At the DFT-r2SCAN level, Li6MgBr2Cl6 [Fm-3m] shows an electron effective mass m* of 0.43 m_e. According to DFT-r2SCAN, rhombohedral Lu6SeO12 [R-3, no. 148] has an occupation n_5d per Lu atom of 1.2, a DOS-weighted average of E − E_VBM over occupied Lu 5d states of -2.91 eV, an occupation n_4f per Lu atom of 14, a DOS-weighted average of E − E_VBM over occupied Lu 4f states of -1.82 eV, an occupation n_4p per Se atom of 1.5 and a DOS-weighted average of E − E_VBM over occupied Se 4p states of -6.55 eV. At the DFT-r2SCAN level, BaSrInSn [Amm2] shows a formation energy per atom of -0.71 eV per atom. At the DFT-r2SCAN level, tetragonal LiSc2SnO [P4/mmm, no. 123] shows an imaginary part of the interband dielectric function at 3 eV of 12 and an imaginary part of the interband dielectric function at 5 eV of 7.5. At the DFT-r2SCAN level, BaAl3Ge [I4mm] shows an imaginary part of the interband dielectric function at 0.5 eV of 29, an imaginary part of the interband dielectric function at 0.75 eV of 30, an imaginary part of the interband dielectric function at 1 eV of 28, an imaginary part of the interband dielectric function at 1.25 eV of 26, an imaginary part of the interband dielectric function at 1.5 eV of 24 and an imaginary part of the interband dielectric function at 2 eV of 27. According to DFT-r2SCAN, monoclinic Sr6S5 [C2/m, no. 12] has a r²SCAN energy gap without spin-orbit interaction of 0.36 eV. At the DFT-r2SCAN level, rhombohedral BaCu12Si6 [R-3m, no. 166] shows a C_abs/V of a small sphere in water (400–700 nm) of 17 μm²/μm³ and a C_abs/V of a small sphere in water (700–1350 nm) of 6.2 μm²/μm³. According to DFT-r2SCAN, monoclinic La8RhCu2 [C2/m, no. 12] (remark: metallic, and in good metals electrons carry most of the heat) has a K/G of 3.57, a longitudinal sound velocity of 2.87 km/s, a shear wave velocity of 1.29 km/s, a mean sound speed of 1.46 km/s, a Debye temperature θ_D of 141 K and a κ_min of 0.32 W/(m·K). According to DFT-r2SCAN, cubic V6SnP [Pm-3, no. 200] has a D(E_F) of 0.84 per eV per atom. According to DFT-r2SCAN, L11 NiCu [R-3m] has a d_NN(Cu–Cu) of 2.48 Å and a d_NN(Ni–Ni) of 2.48 Å. According to DFT-HSE06, tetragonal BaGdNiFeO5 [P4mm, no. 99] has a theoretical electronic band gap of 2.19 eV. According to r2SCAN+rVV10, monoclinic Ba6Sb2AsBr3 [C2/m, no. 12] has a formation energy per atom of -1.82 eV per atom.